Calculated properties

According to HSE06-D3(BJ)//r2SCAN+rVV10, the reaction C2H2(g) → C2H2* (addition to dangling bonds; one C atom bonds to each site) at the two atoms of one dimer (bare Si and bare Si) on otherwise H-covered Si(001) with a (2×1) reconstruction (2.36 nm² surface cell) (remark: not checked against measurements) has an adsorption energy before reaction (negative if bound) of -0.54 eV and a reaction energy (from the separated reactants to the product) of -3.20 eV. According to RPBE//r2SCAN+rVV10, the reaction O-H* + SiMe(OMe)3 → O-SiMe(OMe)2* + MeOH (first ligand exchange) on hydroxylated (101) surface of α-cristobalite SiO2, 4.9 OH nm⁻², all single silanols (1.63 nm² surface cell) (remark: not checked against measurements) has an adsorption energy before reaction (negative if bound) of 0.02 eV, a reaction energy (from the separated reactants to the separated products) of -0.24 eV, a reaction energy (from the separated reactants to the separated products, at the best site found) of -0.24 eV, a reaction energy (from the separated reactants to the adsorbed products, before desorption) of -0.16 eV and a desorption energy of the gaseous product of -0.08 eV.